Calculated properties

When Si2B2O7 (P21/c) is calculated with DFT (r2SCAN), the calculated electronic band gap is 7.34 eV. We ran r2SCAN+rVV10 on Sr$_2$MgO$_2$Te (P4/mmm) and found that its calculated electronic band gap is 1.90 eV.